Calculated properties

An O atom (bonded to 2 In and 1 Ga; 1.75 Å from the defect) at interstitial H (charge -1; as a hydroxyl; nearest metals Zn at 2.3 Å, Ga at 2.3 Å, In at 2.6 Å, In at 2.8 Å and In at 2.8 Å) in amorphous InGaZnO4 of low density (4.75 g/cm³) was studied in HSE06 on r²SCAN geometries (remark: such values missed their lab check; a learned potential made the glass; it may ionize in a larger cell; metals trap two of the electrons, and in HSE06 such forms are almost never as stable as charge +1; includes a lasting rearrangement of the glass), where its ¹⁷O quadrupolar coupling constant C_Q equals 4.47 MHz. Within r²SCAN+rVV10//rev-vdW-DF2, O<sub>3</sub>(ad) on a Ru(0001) slab preloaded with 1.9 acac ligands per nm² (1.59 nm² cell, acac: acetylacetonate) (remark: the same calculation in rev-vdW-DF2 missed its lab check on clean surfaces; includes a transfer of charge that depends on the cell, and is probably overstated; an adsorbed state may be short-lived; only a state on top of the layer, and a chemisorbed one may have been missed; it may split as it lands) is found to have an adsorption energy ΔE<sub>ads</sub> (exothermic negative) of -0.67 eV.